Simulation summary

## Fm-3m CaO(100) on Cmce Bi2TeO6(010)
r2SCAN+rVV10 with HSE06 band edges results
valence offset (film less substrate): -0.0519 eV
conduction offset (film less substrate): 2.29 eV

## Ni2CoThY3KC9 in Pmn21, No. 31
DFT (r2SCAN) results
mass that the first step takes up as Mg: 43.4 %

## InAs0.375P0.625/Si0.125Ge0.75Sn0.125 on In0.5Ga0.5As(110)
HSE06 + SOC results
remark: this method failed a lab check: barrier for electrons
electron barrier from the first layer into the second: -0.113 eV

## Ir(100)/SrO(100)
r2SCAN+rVV10 with HSE06 band edges results
remark: this method failed a lab check: a barrier's change between two metals on one substrate
electron barrier: 2.85 eV
hole barrier: 1.92 eV

## MgO(100) on top of LaYO3(100)
r2SCAN+rVV10 with HSE06 band edges results
valence offset (film less substrate): 0.298 eV
conduction offset (film less substrate): 0.635 eV

## PdAs2(100) deposited on BaSnO3(110), coincidence cell 3
r2SCAN+rVV10 results
remark: this method failed a lab check: work of separation
work of separation: 1.11 J/m²

## Rh(001)/SiO2(0001) (quartz structure) stack
r2SCAN+rVV10 results
spacing: 3.07 Å

## LaS(100) deposited on MgSiAs2(001)
r2SCAN+rVV10 results
shortest distance across: 2.90 Å
interface dipole: -3.29 eV

## TiN(100) deposited on DyCl3(001)
r2SCAN+rVV10 results
remark: this method failed a lab check: work of separation
work of separation: 0.393 J/m²

## F-43m InSb(110) on Fm-3m NaH(100)
r2SCAN+rVV10 with HSE06 band edges results
valence offset (film less substrate): 2.10 eV
conduction offset (film less substrate): -2.71 eV

## NiAl(110) deposited on CaBr2(110)
r2SCAN+rVV10 results
remark: this method failed a lab check: work of separation
work of separation: 0.246 J/m²

## Ru(0001)/BeO(11-20), coincidence cell 4
r2SCAN+rVV10 with HSE06 band edges results
remark: this method failed a lab check: a barrier's change between two metals on one substrate
electron barrier: 5.26 eV
hole barrier: 4.33 eV

## Li3Sb(110) on top of Mg2Ge(110), coincidence cell 2
r2SCAN+rVV10 with HSE06 band edges results
valence offset (film less substrate): -0.143 eV
conduction offset (film less substrate): 0.465 eV

## Rb2TeCl6(111) deposited on Cs2PtCl6(111)
r2SCAN+rVV10 results
work of separation: 0.340 J/m²
shortest distance across: 3.50 Å
interface dipole: 0.228 eV

## CdCN2(11-20) deposited on HgCdTe2(100) [zincblende (110)]
r2SCAN+rVV10 results
work of separation: 0.480 J/m²
shortest distance across: 2.22 Å
interface dipole: -0.412 eV

## Ta2B(001) deposited on AlAs(100)
r2SCAN+rVV10 results
shortest distance across: 2.35 Å
interface dipole: -0.498 eV